DFT results

TiN(111), with a full layer of O in the places of the next N, and H on one O in three, reaction O-H* + Hf(NMe2)4 → O-Hf(NMe2)3* + HNMe2 (first ligand exchange), 0.93 nm² supercell
functional: r2SCAN+rVV10
remark: other bonds change too
zero-point correction to the reaction energy (from the separated reactants to the separated products): 0.03 eV

α-quartz SiO$_{2}$ (P3$_{2}$21, No. 154), V$_\text{O}$–B$_\text{Si}$ complex, charge 0, spin 1/2, about C1 symmetry, nucleus: O with 2 Si at 1.61 to 1.63 Å, 1.63 Å from the atom with the most spin
functional: DD-PBE0 on HSE06 geometries
isotropic ¹⁷O hyperfine coupling a: -52.5 MHz
axial ¹⁷O hyperfine coupling b (A∥ = a + 2b): -12.5 MHz
quadrupole coupling eQVzz/h of ¹⁷O: -5.31 MHz
net spin on the atom (in its Voronoi cell): 0.073 electrons

Ge (P63/mmc), B on Ge's site at the I3 (T2) stacking fault on (0001), charge -1, relative to its site in the bulk
functional: r2SCAN (VASP)
remark: not checked against measurements
site energy (1.2 Å from the fault's middle, in hexagonal stacking): -0.012 eV
site energy (2.1 Å from the fault's middle, in cubic stacking): -0.061 eV
site energy (4.5 Å from the fault's middle, in cubic stacking): -0.063 eV
site energy (5.3 Å from the fault's middle, in hexagonal stacking): -0.013 eV
site energy (11.1 Å from the fault's middle, in hexagonal stacking): 0.001 eV

restructured clean m-HfO$_{2}$(001) after adsorption of 0.9 HF molecules per nm², 1.05 nm² supercell
functional: HSE06//r2SCAN+rVV10
highest occupied level of the slab's upper half (relative to vacuum): -8.79 eV
lowest unoccupied level of the slab's upper half (relative to vacuum): -2.80 eV

amorphous InGaZnO4 (cooled at 270 K/ps), Zn atom (bonded to 4 O; 2.46 Å from the defect) at an O vacancy (charge +2; the missing O was bonded to 1 In, 1 Ga and 2 Zn; nearest metals In at 2.2 Å, Ga at 2.4 Å, Zn at 2.4 Å, Zn at 2.5 Å and In at 3.6 Å)
functional: HSE06 on r2SCAN geometries
remark: such values missed their lab check; a learned potential made the glass
quadrupole coupling C_Q of ⁶⁷Zn: 43.3 MHz

N-doped amorphous In-Ga-O (one N_O, In:Ga = 1:1), O site, d(Ga–O) = 1.88, 1.93 Å and d(In–O) = 2.17 Å in the defect-free cell
functional: r2SCAN
remark: a learned potential made the glass; not checked against measurements, and a related check on crystals missed; one site in one model
reaction energy of filling the O vacancy (negative if favourable) (from ½N2, charge 0 when empty and -1 when filled, Fermi level at the conduction band minimum): 0.29 eV
reaction energy of filling the O vacancy (negative if favourable) (from ½N2, charge +2 when empty and -1 when filled, Fermi level at the conduction band minimum): 1.42 eV

substrate-free film of 4 cation layers cut parallel to (0001) from a wurtzite-type AlN crystal (P63mc), 2×2 slab, F⁻ on the positive side and H⁺ on the negative side, each at a coverage of 3 per 33 Å²
functional: HSE06 on r2SCAN+rVV10 geometries
remark: this method missed its lab check; sensitive to the arrangement of H; the k-mesh can miss a band edge
ionisation energy (from the bulk band edge, polarization's positive face): 10.00 eV
ionisation energy (from the bulk band edge, polarization's negative face): 4.97 eV

SiBr$_{4}$_ad → SiBr$_{3}$_ad + Br_ad on TiSi$_{2}$(021) (C49 phase, Si termination, axes b > c > a)
functional: harmonic transition-state theory on RPBE//rev-vdW-DF2
remark: the reactant is unbound in this method, so this means little
log10 of the forward rate constant in s⁻¹ (200 °C): 7.6
log10 of the forward rate constant in s⁻¹ (300 °C): 8.6
log10 of the forward rate constant in s⁻¹ (400 °C): 9.3

Cu$_{2}$O(100) with bridging OH at an areal density of 5.6/nm², standing in for copper's native oxide, reaction O-H* + SiMe2(NMe2)2 → O-SiMe2(NMe2)* + HNMe2 (SiMe2(NMe2)2 = bis(dimethylamino)dimethylsilane), surface cell area 1.43 nm²
functional: r2SCAN+rVV10
remark: this method missed its lab check on barriers
activation barrier (from the adsorbed state): 0.84 eV
transition-state energy (relative to the separated reactants): -0.23 eV

gaseous FeO(OH), name: hydroxooxoiron
functional: ωB97M-V//ωB97X-D3(BJ)
remark: the quartet is spin-contaminated, so the true gap may differ much; a ground state's spin is unsure
electronic energy of the quartet relative to the sextet: 0.01 eV

Ru(0001) (clean surface), reaction EtOH → C2H5O* + H* (by C-H scission; EtOH = ethanol), surface cell area 1.01 nm²
functional: r2SCAN+rVV10
remark: this method missed its lab check on barriers
activation barrier (from the adsorbed state): 0.56 eV
transition-state energy (relative to the separated reactants): -0.45 eV

Ti substituting for Mo in free-standing monolayer 2H-MoS$_{2}$
functional: r2SCAN+rVV10 + spin-orbit coupling
remark: such values missed their lab check
transition level above valence band (-1/-2): 1.68 eV
transition level below conduction band (-1/-2): 0.05 eV
transition level relative to the vacuum level (-1/-2): -4.44 eV

a-Al$_{2}$O$_{3}$ (7.2 OH/nm²), bis(cyclopentadienyl)dihydridomolybdenum adsorbed, surface cell area 1.11 nm²
functional: HSE06-D3(BJ)//r2SCAN+rVV10
remark: not checked against measurements; one patch of a glass that a learned potential made; the slab has a lower form
molecular adsorption energy (negative if bound): -1.23 eV

a free-standing (100) film of 6 cation layers cut from monoclinic (P21/c) ZrO2, with 2 HCl taken up on each face per 28 Å² cell
functional: one-shot HSE06 on r2SCAN+rVV10 orbitals and geometries
remark: this method missed its lab check; sensitive to the arrangement of H; the k-mesh can miss a band edge
ionisation energy (from the bulk band edge, mean of both faces): 9.38 eV

Nb$_{2}$Be$_{17}$ (R$\bar{3}$m, No. 166), r2SCAN-relaxed structure
functional: r2SCAN + spin-orbit coupling
mean Fermi velocity: 6.07 ×10⁵ m/s

beta-Si3N4 (P63/m), Ti on Si's site next to interstitial H, charge 0, Cs symmetry, local vibrational mode: the 3rd highest of 3, mostly of atoms other than the defect's H, in a phonon gap
functional: RPBE at r2SCAN's lattice
remark: its lab check passed, but had no case like this
harmonic wavenumber: 787 cm-1

decomposition of adsorbed SiF$_{3}$CH$_{3}$ to adsorbed CH$_{3}$ and adsorbed SiF$_{3}$ on the Ir(111) surface
functional: RPBE//rev-vdW-DF2
remark: not checked against measurements
reaction energy (each species adsorbed separately): -0.34 eV

W(110) (clean surface), (dimethylamino)dimethyl(3,3,3-trifluoropropyl)silane adsorbed, surface cell area 1.13 nm²
functional: r2SCAN+rVV10
change in the cell's dipole moment on adsorption (positive if its positive end points outward): 0.83 e Å
change in work function on adsorption: -1.33 eV
zero-point correction to the adsorption energy: -0.02 eV
harmonic entropy of adsorption (250 °C, 1 bar): -232 J/(mol K)

W at the coincidence interface of Mo(110) with N-terminated WC-type TaN(0001), substituting on the most compressed Mo site, one solute atom per 1.05 nm², matched at 15:14 surface cells, rotated by 0.4°, TaN strained by 1.4% and -0.7%
functional: r2SCAN
remark: not checked against measurements; an idealized interface, with no sites tried inside the TaN
segregation energy from a substitutional site in bulk Mo (negative if bound): 0.17 eV

gaseous Re(OH)3⁻, anion of: trihydroxorhenium
functional: ωB97M-V//ωB97X-D3(BJ)
ground-state spin multiplicity: 4

wurtzite Al0.67Sc0.33N with La on 8.33% of the cation sites, (0001) film at +2% biaxial strain, one quasi-random Al28Sc16La4N48 cell, lowest unconstrained path found for polarization reversal in 48 formula units
functional: r2SCAN+rVV10
remark: not checked against measurements
switching barrier: 47.2 meV per formula unit

asymmetric 51.7° grain boundary (6 -8 5)/(2 0 -1) (Σ25) in CsCl-type RuAl
functional: PBEsol
remark: not checked against measurements
grain boundary energy: 1.69 J/m²

gas-phase dissociation Mo(OEt) → Mo + OEt
functional: CCSD(T)//ωB97X-D3(BJ)
remark: not checked against measurements; a structure keeps a stray imaginary mode
bond dissociation energy at 0 K: 3.07 eV

GaN (P6$_{3}$mc, No. 186), wurtzite phase, (11$\bar{2}$0) biaxial tension, equal in-plane strains, zero stress normal to the plane
functional: r2SCAN
distance between the Ga-N neighbours that the load stretches most (at 0% biaxial strain): 1.955 Å
distance between the Ga-N neighbours that the load stretches most (at 0.8% biaxial strain): 1.966 Å
distance between the Ga-N neighbours that the load stretches most (at 2% biaxial strain): 1.984 Å
distance between the Ga-N neighbours that the load stretches most (at 4% biaxial strain): 2.017 Å
distance between the Ga-N neighbours that the load stretches most (at 6% biaxial strain): 2.054 Å
distance between the Ga-N neighbours that the load stretches most (at 8% biaxial strain): 2.095 Å

Y in place of Hf paired with a vacancy of O at the 180° domain wall on (010) in polar orthorhombic (Pca21) Hf0.5Zr0.5O2, with the tetragonal pattern reversed and the polar layers in register, which is locally Pbca, cations ordered in planes that alternate along c, charge +1, defect at (0, 0, 0) and (0.25, -0.25, -0.25) of the non-polar parent's cell, 3-fold O site, one defect per 53 Å² of wall, wall moving with oxygen crossing the cation plane
functional: r2SCAN+rVV10
remark: not checked against measurements
barrier for the same area of wall without the defect: 0.743 eV

LaF$_{3}$(0001), reaction La(TMEDA)* + 3 F* → La vacancy + LaF3(TMEDA)(g) (TMEDA = tetramethylethylenediamine) at a top La atom (originally bonded to 9 F), 1.33 nm² supercell
functional: RPBE//r2SCAN+rVV10
remark: not checked against measurements
desorption energy of the etch product: 1.70 eV

polar o-ZrO$_{2}$ co-doped with cation-site Gd (6.25%) and anion-site F (3.12%), relaxed lattice parameters and positions (zero stress), one Zr$_{30}$Gd$_{2}$O$_{62}$F$_{2}$ SQS, no configurational averaging
functional: r2SCAN+rVV10
mean static permittivity (at fixed strain): 24.7
static permittivity along the long axis a (at fixed strain): 20.8
static permittivity along b (at fixed strain): 26.3
static permittivity along the polar axis c (at fixed strain): 27.0

gas-phase dissociative electron attachment e⁻ + Si(iPr)F2 → Si(iPr)F + F⁻
functional: B2GP-PLYP-D3(BJ)//ωB97X-D3(BJ)
remark: not checked against measurements
thermochemical threshold energy at 0 K: 1.89 eV

O-site vacancy in 1:5 In:Ga amorphous oxide (cation atomic ratio), structure 3, 180 atoms per cell
functional: DD-PBE0
remark: a learned potential made the glass; not checked against measurements
transition level below conduction band (+2/0, between each charge's most stable site): 0.37 eV

h-BN (P6$_{3}$/mmc, No. 194), H$_\text{i}$–V$_\text{N}$ complex, at the measured lattice, charge +1, spin 1/2, about Cs symmetry, nucleus: B with 3 N at 1.43 to 1.47 Å, 2.43 Å from the atom with the most spin, mean of 2 alike
functional: r2SCAN on HSE06 geometries
remark: this charge is never the stable one; in a test radical the isotropic part was over 25% off the all-electron value
isotropic ¹¹B hyperfine coupling a: 12.7 MHz
axial ¹¹B hyperfine coupling b (A∥ = a + 2b): 1.59 MHz

aqueous cleavage of the Ti-N bond of Ti(OOH)(OH)2-NHTi(OH)3 (a cluster model of titanium nitride in peroxide) by OH⁻, 3 extra explicit H2O, [etchant] = 1 M, hydrolysis pathway
functional: ωB97M-V/SMD//B3LYP-D4
remark: this method missed its lab check; the metal has fewer neighbors than in many solids, so may react far more easily than its film; the metal may hold too few waters; ωB97M-V's barriers on metals are below measured ones; forms with a further bridge, which can be much lower, were left out
Gibbs energy barrier at 25 °C (largest rise from the reactants or any minimum reached first): 11.6 kJ/mol
log10 of the Eyring rate per bond in s⁻¹ (25 °C, 1 mol/L of etchant): 10.8

adsorbed C$_{2}$H$_{5}$ on NiAl(110) (mixed Al/Ni termination, CN precoverage 4.3 nm⁻²), supercell area of 0.94 nm²
functional: r2SCAN+rVV10//rev-vdW-DF2
remark: the same calculation in rev-vdW-DF2 missed its lab check on clean surfaces; the search may have missed a lower arrangement of the layer
formation energy (against CH4(g) and H2(g)): 1.52 eV
change in adsorption energy from the clean surface (positive if weaker): -0.14 eV